* NpAsSe [P4/nmm]: PBEsol+SOC density of states within about 0.2 eV of the Fermi energy 1.799 states/eV per atom, highest spin magnetic moment among all atomic sites 3.159 μ_B, maximum absolute local orbital moment 2.886 μ_B
* NiZr4N5 [I4/m]: MS0 density of states within about 0.2 eV of the Fermi energy 0.300 states/eV per atom, spin polarization near EF -25.17 %, highest spin magnetic moment among all atomic sites 1.452 μ_B
* Y2MnPt4As3 [P-4m2], using the Y2MnNi4As3 cell parameters: GGA-PBEsol density of states within about 0.2 eV of the Fermi energy 0.498 states/eV per atom, spin polarization near EF 20.59 %, highest spin magnetic moment among all atomic sites 2.768 μ_B
* Cu2ZnPbSe4 [I-42m]: SCAN+rVV10 density of states within about 0.2 eV of the Fermi energy 0.276 states/eV per atom
* Mn2Mo [C2/m]: GGA-PBEsol density of states within about 0.2 eV of the Fermi energy 1.447 states/eV per atom, spin polarization near EF 56.83 %, G_Hill 71.22 GPa, aggregate Young's modulus Y (VRH) 195.2 GPa, highest spin magnetic moment among all atomic sites 1.637 μ_B, Poisson's ratio (Hill) 0.370
* LaFeSi3 [I4mm]: MS-PBEl density of states within about 0.2 eV of the Fermi energy 0.442 states/eV per atom
* TiAu3 [Pm-3m]: r²SCAN+rVV10 density of states within about 0.2 eV of the Fermi energy 0.935 states/eV per atom, average band velocity magnitude at EF 3.441 10⁵ m/s, spin polarization near EF 45.05 %, highest spin magnetic moment among all atomic sites 1.371 μ_B
* Pd5Cu3 [P4/mmm]: v2-sregTM density of states within about 0.2 eV of the Fermi energy 1.035 states/eV per atom